DFT results

optB88-vdW//rev-vdW-DF2 run on dissociation of adsorbed HCOOH into adsorbed HCO and adsorbed OH on Ru(0001) bearing 0.6 p-cymene molecules per nm², 1.59 nm² cell, cymene: p-cymene (remark: the same calculation in rev-vdW-DF2 missed its lab check on clean surfaces' barriers; any barrier to entering the layer is left out) finished: E_TS − E(gas-phase reactant) = -0.57 eV